At the PET-OMAD-S (machine-learned potential) level, Cd3Se2Te in P-3m1, No. 164 shows a G_VRH of 24.47 GPa, an E_Hill of 64.87 GPa, an elastic stiffness coefficient c11 of 92.21 GPa, an elastic stiffness coefficient c12 of 42.23 GPa, an elastic stiffness coefficient c13 of 50.47 GPa and an elastic stiffness coefficient c33 of 86.53 GPa.